{"formula": "Ti5Fe4Rh", "sg": "P4/mmm", "xc": "DFT (PBEsol)", "lowest optical phonon at the zone centre (negative if imaginary) [cm⁻¹]": 65.31}
{"formula": "intermetallic Ba2SrAu6", "sg": "P6/mmm", "xc": "PET-OMAD-S (machine-learned potential)", "lowest optical phonon at the zone centre (negative if imaginary) [cm⁻¹]": 35.76}
{"formula": "intermetallic La2CrGa6", "sg": "Fm-3m", "xc": "DFT (PBEsol)", "remark": "not the ground state", "lowest optical phonon at the zone centre (negative if imaginary) [cm⁻¹]": 84.20}
{"formula": "titanium vanadium oxide Ti2VO4", "sg": "Fdd2", "xc": "DFT (PBEsol)", "lowest optical phonon at the zone centre (negative if imaginary) [cm⁻¹]": -172.8}